Computed values

Crystal; Symmetry; Theory; Result
Pa2VO6; Pnnm; r²SCAN; "me* (DOS) 14 m0; CB effective density of states at 300 K 1.4e+21 cm⁻³; gap to the next-higher conduction band in the same spin channel 0.00 eV; energy of the opposite-spin conduction band minimum above the CBM 0.04 eV; hole effective mass 12 m0; mdh* 8.7 m0"
PSe; C2/m; r2SCAN+rVV10; "me* (DOS) 0.68 m0; CB effective density of states at 300 K 1.4e+19 cm⁻³; energy of the next conduction band above the lowest one 0.45 eV; hole effective mass 0.81 m0; mdh* 1.4 m0; effective density of states in the valence band at 300 K 4.2e+19 cm⁻³"